Relaxed structures from a DFT study of interstitial C near the interface of Al2O3 on 4H-SiC(0001)

They can include metastable forms and reference structures, such as a clean host or a free molecule. Learned potentials proposed many of the starting structures, and made any amorphous part.

A periodic cell (Al50C76H4O81Si75, net moment 2 μB), relaxed in HSE06:
286
Lattice="11.0974 0 0 -0.4268 11.0892 0 0.2194 0.2714 24.2736" pbc="T T T"
C 8.161 0.777 0.12
C 10.309 3.06 0.218
C 7.299 3.725 0.211
C 4.267 4.409 0.164
C 6.473 6.634 0.212
C 0.422 8.187 0.194
C 8.67 8.895 0.234
C 5.574 9.606 0.169
C 0.039 0.076 0.274
C 5.159 1.494 0.31
C 1.275 5.208 0.349
C 3.416 7.491 0.252
C 2.572 10.458 0.254
C 2.199 2.314 0.363
C 9.447 5.959 0.422
Si 4.724 6.161 0.742
Si 6.47 0.243 0.798
Si 8.591 2.5 0.79
Si 5.593 3.245 0.838
Si 1.688 6.986 0.838
Si 6.89 8.383 0.767
Si 0.444 1.821 0.88
Si 7.718 5.43 0.897
Si 3.906 9.188 0.881
Si 0.853 9.884 0.859
Si 8.986 10.663 0.85
Si 3.475 1.05 0.975
Si 2.622 4.032 0.993
Si 10.692 4.718 1.045
Si 9.9 7.682 0.98
C 6.457 0.276 2.717
C 8.586 2.503 2.722
C 5.591 3.244 2.743
C 4.723 6.188 2.667
C 1.731 6.933 2.736
C 6.911 8.424 2.677
C 0.89 9.918 2.742
C 3.46 1.038 2.82
C 0.479 1.787 2.775
C 2.606 4.004 2.84
C 7.721 5.456 2.782
C 9.87 7.693 2.836
C 3.876 9.179 2.756
C 9.01 10.653 2.751
C 10.704 4.72 2.875
Si 5.199 7.904 3.284
Si 2.142 8.662 3.341
Si 1.744 0.541 3.409
Si 9.857 1.288 3.391
Si 6.88 2.007 3.361
Si 3.902 2.77 3.43
Si 8.982 4.218 3.425
Si 6.009 4.971 3.373
Si 3.036 5.742 3.394
Si 0.044 6.458 3.444
Si 8.149 7.191 3.4
Si 10.289 9.429 3.412
Si 7.304 10.143 3.367
Si 4.333 10.894 3.397
Si 0.898 3.495 3.455
C 5.212 7.882 5.157
C 2.122 8.651 5.202
C 1.752 0.546 5.301
C 9.862 1.293 5.293
C 6.872 2.006 5.27
C 3.896 2.76 5.315
C 0.902 3.5 5.331
C 8.993 4.235 5.31
C 6.019 4.967 5.27
C 3.036 5.732 5.291
C 0.035 6.454 5.318
C 8.147 7.209 5.299
C 10.297 9.435 5.306
C 7.303 10.149 5.272
C 4.314 10.871 5.299
Si 3.876 9.074 5.666
Si 6.456 0.282 5.921
Si 3.458 1.032 5.935
Si 0.473 1.776 5.937
Si 8.571 2.515 5.921
Si 5.61 3.249 5.915
Si 2.613 4.004 5.932
Si 10.704 4.73 5.937
Si 7.719 5.481 5.917
Si 4.756 6.199 5.896
Si 1.737 6.946 5.918
Si 9.859 7.706 5.923
Si 6.855 8.438 5.91
Si 0.92 9.91 5.924
Si 9.006 10.657 5.917
C 3.798 8.682 7.395
C 6.505 0.36 7.808
C 3.445 1.142 7.819
C 0.477 1.789 7.823
C 8.585 2.549 7.809
C 5.626 3.255 7.805
C 2.604 4.034 7.817
C 10.697 4.734 7.819
C 7.732 5.509 7.801
C 4.778 6.136 7.795
C 1.689 6.905 7.81
C 9.867 7.724 7.803
C 6.84 8.465 7.821
C 0.941 9.924 7.826
C 9.009 10.671 7.806
C 3.996 9.669 8.326
Si 8.176 0.841 8.444
Si 5.187 1.554 8.441
Si 10.28 3.018 8.435
Si 4.34 4.458 8.435
Si 9.437 6.001 8.441
Si 3.417 7.248 8.407
Si 8.578 8.941 8.443
Si 10.721 11.143 8.437
Si 2.177 2.339 8.451
Si 7.317 3.797 8.452
Si 1.291 5.216 8.457
Si 6.449 6.723 8.463
Si 0.484 8.195 8.459
Si 5.758 9.799 8.617
Si 2.518 10.623 8.608
C 8.134 0.824 10.343
C 5.177 1.572 10.321
C 10.276 3.017 10.313
C 4.332 4.511 10.33
C 9.46 6.024 10.313
C 3.46 7.475 10.297
C 8.583 8.959 10.326
C 10.719 11.147 10.321
C 2.193 2.331 10.366
C 7.328 3.823 10.365
C 1.326 5.239 10.364
C 6.471 6.735 10.351
C 0.49 8.201 10.352
C 5.669 9.715 10.493
C 2.549 10.524 10.481
Si 0.472 1.793 10.903
Si 8.567 2.539 10.903
Si 5.63 3.298 10.924
Si 10.691 4.752 10.945
Si 4.763 6.253 10.93
Si 3.884 9.228 10.909
Si 8.998 10.684 10.914
Si 6.434 0.359 11.04
Si 3.478 1.137 11.016
Si 2.627 4.046 10.953
Si 7.791 5.563 11.036
Si 1.761 6.958 10.956
Si 9.866 7.742 10.963
Si 0.876 9.92 11.002
Si 6.904 8.439 11.055
H 0.501 1.734 12.377
H 4.707 6.239 12.419
O 10.579 4.67 12.526
O 9.072 10.751 12.547
O 8.443 2.473 12.562
O 5.631 3.243 12.593
O 2.799 4.062 12.632
O 1.85 6.912 12.617
O 9.758 7.898 12.616
O 6.937 8.262 12.642
O 3.766 9.299 12.581
O 0.834 9.686 12.637
O 6.197 0.465 12.671
O 3.65 1.235 12.685
O 8.016 5.703 12.665
Al 4.242 10.853 13.476
Al 4.067 2.965 13.561
Al 8.147 7.404 13.575
Al 6.907 2.347 13.746
Al 9.358 4.091 13.656
Al 1.999 8.494 13.687
Al 10.174 9.432 13.699
Al 9.573 1.042 13.768
Al 2.556 5.432 13.941
O 10.339 2.614 14.129
O 10.466 11.11 14.433
O 7.976 1.032 14.619
O 7.748 3.764 14.593
O 8.719 8.889 14.627
O 2.713 10.136 14.595
O 5.164 2.016 14.661
O 3.943 4.426 14.738
O 2.865 7.091 14.728
O 0.478 8.771 14.8
O 2.007 1.653 14.924
Al 1.077 11.036 14.896
O 1.273 4.546 14.962
Al 0.704 2.795 15.068
O 9.776 5.21 15.053
O 5.132 10.511 15.143
O 7.646 6.808 15.251
Al 7.967 5.125 15.726
Al 6.687 11.194 15.788
Al 0.145 5.482 15.983
Al 3.813 9.626 16.067
Al 4.745 1.381 16.24
Al 8.152 8.377 16.225
Al 4.45 4.396 16.424
Al 2.84 7.167 16.487
O 10.94 2.391 16.638
O 0.977 6.885 16.633
Al 0.372 8.613 16.623
O 0.572 10.668 16.64
O 6.234 4.38 16.77
O 4.529 8.015 16.815
O 6.399 1.38 16.906
O 2.31 8.886 16.858
O 7.36 10.01 16.892
O 3.461 11.13 17.028
O 4.054 2.777 17.137
O 9.7 8.447 17.165
O 8.896 5.068 17.322
O 3.258 5.54 17.268
Al 0.224 0.949 17.57
O 0.351 4.696 17.637
Al 6.845 2.947 17.699
O 7.286 7.448 17.715
Al 10.034 3.569 17.754
Al 1.914 10.448 17.862
O 8.524 2.631 18.098
Al 5.623 7.781 18.199
O 1.837 1.105 18.382
Al 1.881 5.167 18.41
Al 8.64 6.482 18.359
O 9.647 11.222 18.541
Al 3.278 2.11 18.572
O 0.577 9.052 18.624
Al 7.122 10.308 18.679
O 5.54 9.481 18.883
Al 9.895 9.065 18.983
O 10.631 2.605 19.229
O 2.379 3.553 19.201
Al 9.141 1.456 19.397
O 6.157 3.456 19.363
O 9.815 7.235 19.428
O 2.684 10.002 19.359
O 7.366 0.805 19.549
O 4.597 1.182 19.477
O 5.354 6.455 19.509
O 8.185 9.298 19.613
O 1.692 6.426 19.683
Al 4.302 10.463 19.669
O 8.126 5.512 19.762
Al 1.779 8.409 19.832
Al 6.47 5.114 19.94
Al 1.012 2.826 20.102
Al 5.912 2.043 20.452
O 3.385 8.126 20.588
Al 9.422 6.281 20.923
O 10.207 9.696 20.949
O 1.51 1.359 21.041
Al 4.42 6.883 21.055
O 9.605 1.155 21.197
O 0.669 4.164 21.183
Al 1.496 5.794 21.42
Al 8.516 9.182 21.407
O 4.509 10.318 21.433
Al 11.141 0.262 21.486
O 1.366 9.06 21.518
O 4.41 2.544 21.604
O 3.415 5.463 21.601
O 11.015 6.824 21.734
O 8.28 7.395 21.714
O 7.194 2.33 21.79
O 6.443 5.138 21.776
O 5.726 7.866 21.846
O 9.239 4.682 22.012
Al 3.024 9.32 22.026
O 7.265 10.349 21.966
Al 2.975 1.432 22.122
Al 8.25 0.934 22.377
Al 7.649 3.948 22.518
Al -0.012 8.507 22.521
Al 5.748 9.583 22.479
Al 3.929 4.05 22.611
Al 6.882 6.774 22.56
Al 10.832 4.194 22.729
O 2.746 10.95 23.029
O 0.365 0.364 23.137
O 3.528 8.042 23.115
O 9.365 9.143 23.115
O 2.599 2.799 23.183
O 1.221 5.233 23.214
H 5.353 1.761 23.491
H 9.72 6.277 23.608

A periodic cell (Al50C76H4O81Si75, charge -1, net moment 1 μB), relaxed in HSE06:
286
Lattice="11.0974 0 0 -0.4268 11.0892 0 0.2194 0.2714 24.2736" pbc="T T T"
C 8.174 0.777 0.121
C 10.325 3.064 0.217
C 7.313 3.726 0.206
C 4.281 4.415 0.169
C 6.487 6.635 0.215
C 0.439 8.19 0.204
C 8.683 8.894 0.241
C 5.585 9.606 0.177
C 0.055 0.073 0.284
C 5.172 1.495 0.313
C 3.431 7.497 0.267
C 2.587 10.461 0.267
C 2.214 2.318 0.367
C 1.292 5.218 0.362
C 9.462 5.96 0.42
Si 6.482 0.244 0.805
Si 8.605 2.502 0.79
Si 5.607 3.248 0.841
Si 4.74 6.168 0.758
Si 6.9 8.381 0.781
Si 0.458 1.823 0.882
Si 7.733 5.429 0.897
Si 1.706 6.998 0.865
Si 3.921 9.19 0.902
Si 0.873 9.882 0.883
Si 9 10.662 0.854
Si 3.488 1.053 0.983
Si 2.636 4.037 0.999
Si 9.916 7.682 0.985
Si 10.708 4.723 1.051
C 6.468 0.275 2.72
C 8.601 2.503 2.718
C 5.605 3.245 2.741
C 4.742 6.196 2.684
C 6.922 8.417 2.691
C 9.023 10.65 2.75
C 3.471 1.042 2.824
C 0.49 1.79 2.773
C 2.62 4.01 2.843
C 7.739 5.45 2.778
C 1.757 6.954 2.768
C 9.891 7.69 2.835
C 3.897 9.183 2.774
C 0.916 9.912 2.771
C 10.722 4.726 2.879
Si 5.208 7.913 3.329
Si 1.754 0.546 3.418
Si 9.869 1.286 3.392
Si 6.893 2.005 3.363
Si 3.915 2.774 3.434
Si 9.001 4.215 3.428
Si 6.027 4.97 3.379
Si 3.055 5.747 3.41
Si 8.173 7.182 3.399
Si 2.188 8.68 3.412
Si 10.301 9.425 3.418
Si 7.316 10.14 3.371
Si 4.342 10.895 3.415
Si 0.913 3.497 3.459
Si 0.069 6.464 3.459
C 5.223 7.895 5.21
C 1.75 0.556 5.301
C 9.868 1.287 5.288
C 6.884 2.001 5.266
C 3.903 2.767 5.311
C 0.916 3.503 5.33
C 9.018 4.224 5.309
C 6.039 4.959 5.27
C 3.058 5.738 5.297
C 0.075 6.463 5.329
C 8.187 7.183 5.284
C 2.192 8.689 5.305
C 10.301 9.43 5.301
C 7.306 10.138 5.266
C 4.315 10.892 5.301
Si 6.451 0.277 5.915
Si 3.451 1.044 5.936
Si 0.473 1.783 5.941
Si 8.577 2.503 5.922
Si 5.618 3.239 5.92
Si 2.626 4.014 5.934
Si 10.727 4.736 5.941
Si 7.743 5.464 5.916
Si 4.779 6.193 5.912
Si 1.782 6.967 5.947
Si 9.888 7.699 5.932
Si 6.907 8.407 5.905
Si 3.95 9.12 5.854
Si 0.907 9.93 5.943
Si 9.001 10.651 5.915
C 4.204 8.856 7.648
C 6.411 0.258 7.794
C 3.398 1.155 7.806
C 0.453 1.805 7.823
C 8.562 2.507 7.806
C 5.62 3.212 7.804
C 2.609 4.054 7.812
C 10.726 4.747 7.819
C 7.764 5.463 7.794
C 4.812 6.108 7.789
C 1.791 6.984 7.821
C 9.92 7.709 7.808
C 6.983 8.38 7.784
C 0.803 9.975 7.815
C 8.954 10.667 7.794
Si 8.095 0.786 8.439
Si 5.138 1.5 8.44
Si 10.262 3.022 8.435
Si 7.312 3.762 8.444
Si 4.351 4.443 8.434
Si 9.457 5.996 8.438
Si 6.492 6.677 8.446
Si 3.544 7.317 8.448
Si 8.626 8.917 8.439
Si 5.715 9.584 8.45
Si 10.629 11.173 8.435
Si 2.153 2.37 8.453
Si 1.332 5.268 8.454
Si 0.517 8.225 8.469
Si 2.3 10.727 8.642
C 3.508 9.505 8.698
C 8.069 0.798 10.335
C 5.133 1.546 10.313
C 10.24 3.016 10.312
C 4.335 4.476 10.325
C 9.46 6.02 10.309
C 6.476 6.695 10.335
C 3.473 7.366 10.337
C 8.574 8.944 10.319
C 5.622 9.633 10.347
C 10.64 11.167 10.313
C 2.153 2.37 10.364
C 7.318 3.804 10.352
C 1.311 5.247 10.353
C 0.495 8.218 10.365
C 2.406 10.642 10.544
Si 3.764 9.237 10.632
Si 0.439 1.8 10.896
Si 8.531 2.512 10.895
Si 5.625 3.261 10.901
Si 2.617 4.064 10.941
Si 10.686 4.748 10.932
Si 8.941 10.677 10.907
Si 6.358 0.267 10.967
Si 3.425 1.179 11.044
Si 7.793 5.543 11.024
Si 4.777 6.207 10.955
Si 1.767 6.95 10.954
Si 9.863 7.741 10.959
Si 6.866 8.414 11.005
Si 0.804 9.963 11.021
H 0.473 1.731 12.372
H 4.783 6.147 12.445
O 10.601 4.674 12.517
O 3.616 9.264 12.467
O 9.035 10.755 12.542
O 6.112 0.275 12.59
O 8.423 2.464 12.56
O 5.658 3.23 12.575
O 2.804 4.081 12.62
O 1.822 6.896 12.62
O 9.739 7.895 12.615
O 6.914 8.253 12.601
O 3.646 1.29 12.712
O 8.029 5.683 12.659
O 0.745 9.725 12.656
Al 4.173 10.757 13.379
Al 4.095 2.988 13.541
Al 8.126 7.416 13.549
Al 9.368 4.134 13.643
Al 2.069 8.523 13.593
Al 9.536 1.065 13.745
Al 10.145 9.452 13.68
Al 6.913 2.429 13.783
Al 2.548 5.447 13.916
O 10.313 2.634 14.133
O 10.391 11.123 14.462
O 7.933 1.058 14.596
O 7.767 3.806 14.602
O 8.696 8.895 14.613
O 2.722 10.119 14.571
O 5.217 2.108 14.678
O 3.941 4.443 14.722
O 2.881 7.101 14.708
O 0.492 8.846 14.798
O 1.955 1.585 14.939
Al 1.018 10.958 14.868
O 1.277 4.527 14.956
O 9.786 5.249 15.046
Al 0.694 2.769 15.056
O 5.094 10.565 15.145
O 7.631 6.823 15.241
Al 7.99 5.158 15.727
Al 6.671 11.203 15.769
Al 0.162 5.477 15.97
Al 3.797 9.643 16.057
Al 4.751 1.363 16.198
Al 8.148 8.386 16.212
Al 4.45 4.386 16.403
Al 2.842 7.173 16.461
O 10.931 2.401 16.646
O 0.976 6.895 16.601
Al 0.371 8.62 16.604
O 0.555 10.648 16.65
O 6.228 4.385 16.777
O 4.531 8.031 16.806
O 6.395 1.375 16.914
O 2.309 8.888 16.859
O 7.354 10.019 16.878
O 3.444 11.142 17.031
O 4.049 2.765 17.111
O 9.697 8.447 17.162
O 8.905 5.084 17.32
O 3.26 5.545 17.256
Al 0.218 0.941 17.541
O 0.358 4.708 17.636
Al 6.837 2.948 17.692
O 7.287 7.456 17.711
Al 10.037 3.581 17.761
Al 1.906 10.444 17.863
O 8.52 2.647 18.1
Al 5.623 7.791 18.187
O 1.819 1.102 18.385
Al 1.895 5.163 18.404
Al 8.646 6.497 18.355
Al 3.277 2.093 18.541
O 9.638 11.243 18.536
O 0.579 9.051 18.635
Al 7.128 10.321 18.669
O 5.547 9.488 18.883
Al 9.899 9.067 18.981
O 2.387 3.545 19.188
O 10.618 2.64 19.253
Al 9.144 1.475 19.4
O 6.158 3.46 19.364
O 9.82 7.242 19.43
O 2.69 9.998 19.357
O 4.595 1.185 19.479
O 5.36 6.463 19.505
O 7.369 0.813 19.554
O 8.19 9.309 19.608
O 1.704 6.423 19.681
Al 4.306 10.467 19.668
O 8.132 5.522 19.757
Al 1.784 8.412 19.836
Al 6.476 5.119 19.932
Al 1.021 2.827 20.099
Al 5.916 2.046 20.449
O 3.384 8.123 20.604
Al 9.43 6.285 20.922
O 1.516 1.363 21.049
O 10.211 9.702 20.951
Al 4.431 6.885 21.051
O 9.613 1.155 21.204
O 0.698 4.165 21.194
Al 1.513 5.799 21.421
Al 8.523 9.186 21.405
O 4.514 10.316 21.434
Al 11.15 0.263 21.495
O 1.372 9.07 21.524
O 4.422 2.545 21.61
O 3.431 5.464 21.602
O 11.026 6.83 21.732
O 8.285 7.398 21.71
O 7.204 2.334 21.788
O 6.455 5.143 21.773
O 5.732 7.867 21.849
O 9.254 4.687 22.008
Al 3.031 9.322 22.039
O 7.27 10.35 21.97
Al 2.985 1.435 22.128
Al 8.256 0.935 22.38
Al 7.662 3.951 22.514
Al -0.001 8.512 22.531
Al 5.752 9.584 22.487
Al 3.943 4.054 22.617
Al 6.89 6.777 22.563
Al 10.849 4.207 22.732
O 2.762 10.953 23.04
O 0.388 0.336 23.145
O 3.54 8.049 23.131
O 9.372 9.136 23.119
O 2.611 2.805 23.186
O 1.236 5.256 23.222
H 5.361 1.759 23.494
H 9.737 6.277 23.606

A periodic cell (Al50C76H4O81Si75, charge -1, net moment 1 μB), relaxed in HSE06:
286
Lattice="11.0974 0 0 -0.4268 11.0892 0 0.2194 0.2714 24.2736" pbc="T T T"
C 8.162 0.78 0.119
C 10.312 3.065 0.217
C 7.301 3.73 0.21
C 4.268 4.415 0.165
C 6.474 6.639 0.214
C 0.422 8.191 0.197
C 8.669 8.898 0.239
C 5.574 9.61 0.172
C 0.04 0.078 0.277
C 5.16 1.498 0.31
C 3.418 7.497 0.258
C 2.573 10.462 0.256
C 2.201 2.319 0.364
C 1.277 5.215 0.353
C 9.448 5.964 0.422
Si 6.471 0.247 0.803
Si 8.592 2.504 0.792
Si 5.594 3.251 0.84
Si 4.725 6.168 0.751
Si 1.689 6.993 0.848
Si 6.887 8.386 0.778
Si 0.445 1.824 0.882
Si 7.719 5.435 0.9
Si 3.907 9.193 0.89
Si 0.856 9.887 0.868
Si 8.987 10.665 0.855
Si 3.476 1.054 0.978
Si 2.622 4.037 0.996
Si 10.693 4.724 1.048
Si 9.9 7.686 0.985
C 6.456 0.28 2.718
C 8.587 2.508 2.72
C 5.591 3.251 2.74
C 4.723 6.197 2.675
C 1.732 6.943 2.745
C 6.905 8.427 2.686
C 3.459 1.044 2.82
C 0.478 1.791 2.774
C 2.605 4.01 2.84
C 7.721 5.461 2.782
C 9.868 7.697 2.838
C 3.876 9.186 2.761
C 0.894 9.92 2.751
C 9.009 10.655 2.752
C 10.704 4.726 2.875
Si 5.19 7.914 3.31
Si 1.744 0.545 3.414
Si 9.856 1.291 3.394
Si 6.88 2.012 3.363
Si 3.902 2.776 3.431
Si 8.982 4.223 3.428
Si 6.008 4.976 3.378
Si 3.035 5.747 3.402
Si 8.147 7.196 3.409
Si 2.152 8.671 3.367
Si 10.289 9.432 3.419
Si 7.302 10.147 3.375
Si 4.331 10.898 3.408
Si 0.898 3.499 3.458
Si 0.044 6.465 3.451
C 5.196 7.897 5.184
C 2.139 8.663 5.23
C 1.75 0.552 5.301
C 9.859 1.295 5.292
C 6.872 2.013 5.266
C 3.894 2.771 5.309
C 0.9 3.504 5.33
C 8.992 4.239 5.309
C 6.018 4.972 5.269
C 3.034 5.737 5.294
C 0.035 6.461 5.32
C 8.144 7.214 5.304
C 10.296 9.439 5.309
C 7.299 10.151 5.274
C 4.313 10.889 5.3
Si 3.883 9.104 5.764
Si 6.453 0.289 5.923
Si 3.455 1.045 5.933
Si 0.471 1.78 5.939
Si 8.568 2.518 5.923
Si 5.609 3.252 5.919
Si 2.611 4.011 5.935
Si 10.703 4.736 5.94
Si 7.717 5.486 5.923
Si 4.754 6.203 5.907
Si 1.74 6.954 5.929
Si 9.857 7.711 5.931
Si 6.847 8.441 5.928
Si 0.921 9.915 5.937
Si 9.001 10.658 5.922
C 3.83 8.722 7.495
C 6.492 0.348 7.796
C 3.437 1.151 7.801
C 0.47 1.791 7.821
C 8.578 2.544 7.807
C 5.623 3.244 7.804
C 2.6 4.037 7.815
C 10.693 4.733 7.817
C 7.73 5.508 7.803
C 4.783 6.117 7.792
C 1.686 6.907 7.808
C 9.865 7.728 7.808
C 6.828 8.467 7.832
C 0.94 9.934 7.83
C 9.001 10.67 7.807
Si 8.16 0.833 8.442
Si 5.176 1.535 8.439
Si 2.172 2.341 8.448
Si 10.273 3.017 8.433
Si 7.312 3.793 8.449
Si 4.341 4.449 8.435
Si 9.435 6.003 8.442
Si 3.425 7.237 8.405
Si 10.714 11.144 8.437
Si 1.288 5.221 8.456
Si 6.442 6.721 8.471
Si 0.489 8.202 8.463
Si 8.566 8.94 8.452
C 3.94 9.587 8.633
Si 5.715 9.805 8.632
Si 2.526 10.646 8.618
C 8.124 0.828 10.341
C 5.169 1.561 10.32
C 10.267 3.016 10.31
C 4.334 4.492 10.326
C 9.458 6.022 10.314
C 3.445 7.389 10.296
C 8.585 8.951 10.333
C 10.693 11.152 10.315
C 2.181 2.345 10.36
C 7.327 3.819 10.36
C 1.312 5.232 10.359
C 6.466 6.727 10.362
C 0.496 8.204 10.358
C 5.709 9.717 10.523
C 2.488 10.586 10.5
Si 3.853 9.228 10.651
Si 0.465 1.793 10.895
Si 8.562 2.536 10.898
Si 5.628 3.285 10.91
Si 2.622 4.05 10.942
Si 10.688 4.746 10.941
Si 4.755 6.232 10.941
Si 8.982 10.683 10.909
Si 6.429 0.348 11.045
Si 3.46 1.151 11.024
Si 7.789 5.557 11.035
Si 1.763 6.942 10.953
Si 9.873 7.741 10.959
Si 0.859 9.941 11
Si 6.901 8.435 11.071
H 0.494 1.731 12.37
H 4.719 6.197 12.432
O 10.585 4.66 12.523
O 3.68 9.276 12.488
O 9.063 10.749 12.544
O 8.441 2.473 12.561
O 5.644 3.247 12.581
O 2.802 4.065 12.622
O 1.84 6.894 12.618
O 9.768 7.886 12.617
O 0.804 9.712 12.637
O 6.181 0.462 12.678
O 3.655 1.257 12.695
O 8.032 5.679 12.669
O 6.949 8.236 12.659
Al 4.214 10.789 13.405
Al 4.087 2.977 13.544
Al 9.353 4.089 13.643
Al 8.166 7.387 13.575
Al 2.101 8.527 13.591
Al 6.898 2.348 13.747
Al 10.181 9.433 13.682
Al 9.564 1.042 13.762
Al 2.558 5.444 13.914
O 10.333 2.611 14.131
O 10.431 11.106 14.453
O 7.971 1.034 14.619
O 7.751 3.76 14.598
O 8.742 8.87 14.628
O 2.744 10.126 14.578
O 5.19 2.073 14.677
O 3.943 4.436 14.724
O 2.898 7.098 14.706
O 0.521 8.835 14.79
O 1.981 1.593 14.937
Al 1.053 10.963 14.872
O 1.283 4.527 14.951
O 9.78 5.209 15.047
Al 0.709 2.768 15.056
O 5.126 10.53 15.138
O 7.652 6.802 15.257
Al 7.977 5.12 15.721
Al 6.684 11.192 15.78
Al 0.159 5.469 15.961
Al 3.817 9.629 16.056
Al 4.747 1.367 16.213
Al 8.162 8.372 16.219
Al 4.451 4.384 16.404
Al 2.847 7.165 16.459
O 10.944 2.392 16.643
O 0.98 6.886 16.592
Al 0.383 8.615 16.598
O 0.571 10.644 16.647
O 6.23 4.378 16.773
O 4.54 8.018 16.808
O 6.395 1.368 16.911
O 2.32 8.88 16.86
O 7.365 10.007 16.885
O 3.462 11.127 17.03
O 4.051 2.766 17.122
O 9.711 8.443 17.163
O 8.898 5.062 17.321
O 3.26 5.539 17.257
Al 0.228 0.933 17.543
O 0.355 4.703 17.629
Al 6.842 2.94 17.688
O 7.294 7.448 17.719
Al 10.038 3.57 17.751
Al 1.919 10.439 17.86
O 8.523 2.63 18.089
Al 5.629 7.782 18.191
O 1.831 1.098 18.38
Al 1.89 5.163 18.4
Al 8.643 6.474 18.354
O 9.65 11.235 18.537
Al 3.277 2.099 18.553
O 0.584 9.043 18.633
Al 7.131 10.31 18.672
O 5.55 9.48 18.885
Al 9.904 9.05 18.975
O 10.617 2.633 19.246
O 2.381 3.546 19.191
Al 9.145 1.465 19.392
O 6.16 3.453 19.361
O 9.817 7.227 19.425
O 2.69 9.999 19.36
O 4.597 1.182 19.478
O 5.359 6.455 19.506
O 7.37 0.805 19.55
O 8.198 9.303 19.609
O 1.699 6.421 19.679
Al 4.308 10.464 19.665
O 8.129 5.509 19.761
Al 1.786 8.406 19.832
Al 6.473 5.111 19.934
Al 1.014 2.827 20.097
Al 5.915 2.042 20.448
O 3.389 8.121 20.592
Al 9.424 6.278 20.922
O 1.51 1.361 21.041
O 10.213 9.692 20.959
Al 4.428 6.88 21.051
O 9.606 1.151 21.197
O 0.683 4.164 21.188
Al 1.502 5.796 21.418
Al 8.519 9.183 21.406
O 4.513 10.316 21.431
Al 11.143 0.262 21.488
O 1.373 9.056 21.52
O 4.413 2.545 21.606
O 3.422 5.463 21.6
O 11.018 6.826 21.731
O 8.282 7.394 21.709
O 7.197 2.331 21.789
O 6.447 5.14 21.774
O 5.729 7.866 21.846
O 9.245 4.683 22.011
Al 3.029 9.321 22.028
O 7.265 10.349 21.965
Al 2.977 1.435 22.122
Al 8.252 0.934 22.378
Al 7.653 3.949 22.517
Al -0.012 8.512 22.521
Al 5.749 9.583 22.483
Al 3.932 4.052 22.615
Al 6.885 6.776 22.563
Al 10.839 4.199 22.73
O 2.749 10.953 23.028
O 0.368 0.356 23.139
O 3.534 8.047 23.12
O 9.36 9.14 23.119
O 2.601 2.802 23.182
O 1.226 5.244 23.215
H 5.355 1.763 23.491
H 9.721 6.283 23.608
